Calculated properties

C15 TaV2, at a pressure of 2 GPa by DFT-PBEsol → density of states within about 0.2 eV of the Fermi level 1.288 states/eV per atom, Drude plasma energy (mean over directions) 3.502 eV, resistivity times mean free path, ρλ (mean over directions) 8.619 10⁻¹⁶ Ω m²
CsCl-type RuGa, at a pressure of 4.5 GPa by DFT-PBE → density of states within about 0.2 eV of the Fermi level 0.928 states/eV per atom, mean Fermi velocity 4.656 10⁵ m/s
AlB2-type TiB2 (space group P6/mmm) by DFT (r2SCAN) → density of states within about 0.2 eV of the Fermi level 0.129 states/eV per atom, Drude plasma energy (mean over directions) 3.757 eV, Drude plasma energy (in the basal plane) 3.842 eV, Drude plasma energy (along c) 3.580 eV, resistivity times mean free path, ρλ (mean over directions) 22.28 10⁻¹⁶ Ω m², resistivity times mean free path, ρλ (in the basal plane) 20.58 10⁻¹⁶ Ω m²
cubic ReO3 (space group Pm-3m), uniaxially strained by -0.75% along [110] by DFT-PBEsol (remark: doubtful) → density of states within about 0.2 eV of the Fermi level 0.216 states/eV per atom